First-principles data

[SCAN] Li4O8SeTe in Amm2: calculated smallest direct gap = 3.033 eV
[rev-vdW-DF2] O3-NaScO2 in R-3m, +3% biaxial strain in the (0001) plane: calculated smallest direct gap = 4.562 eV
[HSE06 hybrid DFT] ordered Ge0.25Si0.75 in C2/m: calculated smallest direct gap = 1.010 eV
[GW (G0W0@PBE)] SrS (strontium sulphide) in Fm-3m, at the lattice parameters of SrSe: calculated smallest direct gap = 4.337 eV; vs measured: unstrained SrS (NaCl structure, Fm-3m): smallest direct gap = 4.83 eV (2 K, at X)
[DFT (PBEsol)] ordered ZnSn0.5Si0.5O3 in R3, biaxially strained by +1% in the (11-20) plane: calculated smallest direct gap = 1.893 eV
[HSE06 hybrid DFT] Rb3PBr6 in Fm-3m, at 1 GPa: calculated smallest direct gap = 3.303 eV
[PBE0@PBE] ordered In0.5Al0.5Sb in R3m, -3% strain along the [0001] axis, no transverse cell relaxation: calculated smallest direct gap = 1.545 eV
[GW (G0W0@PBEsol)] Li2HfO3 in C2/m: calculated smallest direct gap = 6.724 eV